formula, system, theory, remark, result
clean (110) surface of NiAl, "surface Al atom (bonded to 6 Ni and 3 Al, and to Cl and P of the adsorbate; level with the adsorbate-free surface's top heavy atom) beside reacted PCl3 (split into P (on Al and Ni) and 3 × Cl (on Al and Ni)), adsorbate coverage of 1.08 per nm²", PBEsol ΔSCF on r2SCAN+rVV10 geometries, "its lab check passed, but had no case like this; its calibration, in a metal, may not carry over; other products may be lower", "binding energy of the Al 2p3/2 photoemission line (zero at the Fermi level, calibrated using one measured line) 73.13 eV"
amorphous Al2O3 bearing 7.2 OH groups per square nanometer, "surface Al atom (bonded to 5 O, and to O of the adsorbate; 1.9 Å below the adsorbate-free surface's top heavy atom) beside intact adsorbed benzaldehyde, adsorbate coverage of 0.90 per nm²", r2SCAN ΔSCF on r2SCAN+rVV10 geometries, "its lab check passed, but had no case like this; one small patch, and a learned potential made the glass; the surface is metastable, as it has a lower form; its calibration, in a metal, may not carry over", "Al 2p3/2 BE (vs. E_vac of the adsorbate-free surface, one-point calibration to experiment) 79.99 eV"
clean (10-10) surface of AlN, "surface Al atom (bonded to 3 N, and to Br of the adsorbate; 0.1 Å below the adsorbate-free surface's top heavy atom) beside intact adsorbed HBr, adsorbate coverage of 1.08 per nm²", r2SCAN ΔSCF on r2SCAN+rVV10 geometries, "its lab check passed, but had no case like this; its calibration, in a metal, may not carry over; at best metastable, as a reacted form is lower", "Al 2p3/2 BE (vs. E_vac of the adsorbate-free surface, one-point calibration to experiment) 78.20 eV"
bare RuAl(110), "surface Al atom (bonded to 6 Ru and 4 Al, and to C of the adsorbate; level with the adsorbate-free surface's top heavy atom) beside reacted GaMe3 (split into CH3Ga (on Ru), CH3 (on Ru) and CH3 (on Al and Ru)), coverage 1.00 per nm²", RPBE ΔSCF on r2SCAN+rVV10 geometries, "its lab check passed, but had no case like this; its calibration, in a metal, may not carry over; other products may be lower", "binding energy of the Al 2p3/2 photoemission line (zero at the Fermi level, calibrated using one measured line) 72.25 eV"
bare Al(111), "surface Al atom (bonded to 8 Al, and to O of the adsorbate; 0.2 Å above the adsorbate-free surface's top heavy atom) beside the adsorbed product of the step MoO2Cl2 → MoO2Cl* + Cl*, coverage 0.91 per nm²", RPBE ΔSCF on r2SCAN+rVV10 geometries, "its lab check passed, but had no case like this; not fully relaxed in its magnetic state; the product may have lower forms", "binding energy of the Al 2p3/2 photoemission line (zero at the Fermi level, calibrated using one measured line) 72.90 eV; aluminum 2p3/2 core-electron binding energy shift (ΔCEBE) from the same level in the substrate 0.26 eV"